PW91 predicts that rhombohedral BiAlO3 has a formation energy of -2.11 eV per atom.
PET-MAD-S 1.6 (machine-learned potential) predicts that BaAlGa in P-6m2 has a formation energy of -0.44 eV per atom.
rev-vdW-DF2 predicts that NiP2GeSe6 in C2 has a formation energy of -0.11 eV per atom.
PET-OMat-S (machine-learned potential) predicts that Be3MnAu3Ag intermetallic in R3 has a formation energy of -0.04 eV per atom.
SevenNet-0 (machine-learned potential) gives CoNiTe2 (cobalt nickel telluride) in P-3m1 a formation energy of -0.17 eV per atom.
DFT (LDA) gives Ge3Sn in R3m a formation energy of 0.04 eV per atom.
PBE+D3(BJ) predicts that Ga2NP in P-6m2 has a formation energy of 0.37 eV per atom.
PET-OMat-S+D3(BJ) (machine-learned potential) gives Zn7S4Se3 in R3m (ordering with R3m symmetry, 43% of pairs unlike) a formation energy of -0.77 eV per atom.
PBE+U gives Sr3GdMn4O12 (strontium gadolinium manganese oxide) in Pm a formation energy of -2.60 eV per atom.
DFT (LDA) gives TiAl3O6 (titanium aluminum oxide) in R3 (remark: doubtful: it includes the strain energy of another functional's geometry) a formation energy of -3.26 eV per atom.
DFT (r2SCAN) predicts that Pb4GeSe3Te2 in Cm (remark: doubtful: it includes the strain energy of another functional's geometry) has a formation energy of -0.49 eV per atom.
PBEsol+D3 gives Cs2CdPbBr6 (cesium cadmium lead bromide) in Fm-3m a formation energy of -1.55 eV per atom.
As measured, InN (P63mc) has a formation enthalpy of -4.8 kcal/mol (298 K). DFT-PBE gives wurtzite InN in P63mc a formation energy of 0.10 eV per atom.
DFT-PBE predicts that Hf2CoAl3 intermetallic in P63/mmc has a formation energy of -0.49 eV per atom.
RPBE gives PtAu in Fd-3m a formation energy of 0.05 eV per atom.
r²SCAN+rVV10 gives In2TeSe in R3m (remark: doubtful: it includes the strain energy of another functional's geometry) a formation energy of -0.52 eV per atom.